Computed values

Q: What does OFR2 give for WAu3 in Pmmn (+1.5% uniaxial strain along [010], other dimensions held)?
A: The near-Fermi-level density of states (DOS, window half-width ≈ 0.2 eV) is 1.080 states/eV per atom, the E_strained − E_unstrained is 2.647 meV/atom and the uniaxial normal stress (compression negative) is 3.432 GPa.

Q: What does DFT (r2SCAN) give for Pt2Ni2GeSi in P4mm?
A: The near-Fermi-level density of states (DOS, window half-width ≈ 0.2 eV) is 0.122 states/eV per atom, the isotropic shear modulus μ (Hill approximation) is 63.22 GPa, the E_Hill is 172.7 GPa, the C11 is 275.4 GPa, the C12 is 179.9 GPa and the C13 is 165.8 GPa.

Q: What does DFT (PBEsol) give for Cu4AgAl5 in P4/mmm (-2.4% uniaxial strain along [110])?
A: The near-Fermi-level density of states (DOS, window half-width ≈ 0.2 eV) is 0.331 states/eV per atom.

In experiments on Mn3Ge (P63/mmc), the ordered moment is 2.4 μB (D0_19, for Mn, 77 K, composition Mn3.4Ge).
Task: estimate the AM05 result for Mn3Ge in P63/mmc.
Answer: near-Fermi-level density of states (DOS, window half-width ≈ 0.2 eV) 1.315 states/eV per atom, spin polarization around the Fermi energy 52.96 % and maximum site-projected spin moment 1.431 Bohr magnetons

Task: estimate the DFT (LDA) result for V2MoCrN4 in P-6m2.
Answer: near-Fermi-level density of states (DOS, window half-width ≈ 0.2 eV) 0.496 states/eV per atom

Task: estimate the DFT (r2SCAN) result for Pt2Cu2Zn in R-3m.
Answer: near-Fermi-level density of states (DOS, window half-width ≈ 0.2 eV) 0.409 states/eV per atom, isotropic shear modulus μ (Hill approximation) 65.91 GPa, E_Hill 177.3 GPa, C11 334.4 GPa, C12 143.0 GPa and C13 122.0 GPa

Q: What does DFT (r2SCAN) give for Hg2Cu2S3Te in Cm?
A: The near-Fermi-level density of states (DOS, window half-width ≈ 0.2 eV) is 0.527 states/eV per atom.

Task: estimate the DFT (LDA) result for Hf4C2AsS in P-6m2.
Answer: near-Fermi-level density of states (DOS, window half-width ≈ 0.2 eV) 0.328 states/eV per atom